DFT-PBEsol predicts that the (11$\bar{2}$0) face of ordered W$_{0.5}$Mo$_{0.5}$N [P$\bar{6}$m2, #187] (7.1 Å film) has a surface formation energy of 2.26 J/m^2.

DFT-PBEsol predicts that a neutral Nb vacancy in a sheet of NbS2 (36-atom cell, Nb-rich) has an energy of formation of 6.52 eV.

DFT-r2SCAN gives LiZnP [F$\bar{4}$3m, #216] a compression modulus of 69 GPa.

revPBE+D3(BJ) gives the (10$\bar{1}$0) face of In$_6$SbAs$_2$P$_3$ [P31m, #157] (13.0 Å film) a theoretical minimum direct energy gap of 0.941 eV.

DFT-PBEsol predicts that the (001) face of MnGe [P2$_1$3, #198] (7.1 Å film) (remark: doubtful: it includes the strain energy of another functional's geometry) has a surface formation energy of 1.71 J/m^2.

DFT-PBEsol predicts that the (110) face of gamma-CuBr [F$\bar{4}$3m, #216] (7.9 Å film) has an EA of 4.20 eV.

DFT-PBE predicts that InBNP [P3m1, #156] has an a-axis lattice constant of 3.375 Å, a unit cell dimension c of 5.726 Å, a volumetric mass density of 5.016 g cm⁻³, a mean nearest-neighbour distance of 1.828 Å and a closest atom–atom distance of 1.538 Å.

DFT-r2SCAN predicts that the $\mathrm{Zr_{Ti}}$ defect in Li$_5$TiNAs$_2$ [P4/mmm, #123] (1 in 4) has a DOS within ~0.4 eV of E$_F$ of 0.123 states/eV per atom.

DFT-PBE gives the $\mathrm{F_{O}}$ defect (site 2 of 2) in Na$_2$LiRh$_3$O$_6$ [C2/m, #12] (1 in 18) a M$_{tot}$ per cell of 1 Bohr magnetons and a max. atomic spin moment m$_s$ of 0.368 Bohr magnetons.

PBE+D3(BJ) gives a sheet of MoSSe [Imm2, #44] (2 layers) a cleaving energy of 0.56 J/m^2.

DFT-HSE06 predicts that the (11-20) surface of CuPt-ordered In2AsSb [R3m] (6.7 Å film) has an EA of 4.33 eV.

PET-OMat-S (machine-learned potential) gives the (010) face of Ga$_2$AlN$_3$ [Imm2, #44] (9.5 Å film) a surface formation energy of 1.75 J/m^2.

PET-MAD-S 1.6+D3(BJ) (machine-learned potential) predicts that Cs$_4$PbCl$_6$ [R$\bar{3}$c, #167] has an atomic volume of 37.3 Å^3/atom.

DFT-PBE predicts that a sheet of Hf$_2$ZrSe$_3$Te$_3$ [Cm, #8] (1 layer) has a vacuum work function of 4.92 eV.

DFT (LDA) gives the $\mathrm{Fe_{Re}}$ defect in Re$_2$B [I4/mcm, #140] (1 in 16) a DOS within ~0.4 eV of E$_F$ of 0.528 states/eV per atom.

PBE+D3(BJ) predicts that a sheet of WSeTe [Pnma, #62] (2 layers) has a theoretical E$_{gap}$ of 1.03 eV.

DFT-PBE predicts that the (100) face of SrPd$_2$As$_2$ [I4/mmm, #139] (8.9 Å film) has a vacuum work function of 3.94 eV.

DFT (LDA) gives Sn6SiGeO16 [Pmmm] a hole effective mass (harmonic mean over directions) of 1.377 m₀ and a mixing enthalpy with respect to Immm Sn$_3$GeO$_8$ and Immm Sn$_3$SiO$_8$ of 2.405 meV atom⁻¹.

DFT-PBEsol predicts that a neutral B vacancy (site 1 of 2) in MgScB4 [Pmmm] (24-atom cell) has an average outward relaxation of the first-neighbor shell around the defect of 0.189 Å and a largest host-atom relaxation distance of 0.190 Å.

PET-OMat-S (machine-learned potential) predicts that Y$_3$Sc$_4$N$_7$ [C2/m, #12] has a compression modulus of 171 GPa.

MACE-MPA-0 (machine-learned potential) predicts that S substituting for N (site 4 of 6) in In2GaAl3N6 [P3m1] (1 in 18) has a ΔE$_{sub}$ of 0.97 eV.

mBJ predicts that the $\mathrm{As_{S}}$ defect in zincblende ZnS [F$\bar{4}$3m, #216] (1 in 16) has a theoretical widest band gap in the vicinity of the Fermi level of 3.254 eV and a theoretical energy gap between occupied and unoccupied states of 0.000 eV. In the lab, undoped ZnS (zincblende, F-43m) shows a band gap of 3.68 eV (300 K).

r2SCAN+D3(BJ) predicts that a (0001) film of Al$_2$O$_3$ (about 9 Å thick, with Ga for the outermost Al) has an ionization potential of 6.68 eV.

PET-MAD-S 1.6+D3(BJ) (machine-learned potential) gives the (100) face of Y$_2$Sc$_2$InN$_5$ [C2/m, #12] (4.8 Å film) a surface formation energy of 3.49 J/m^2.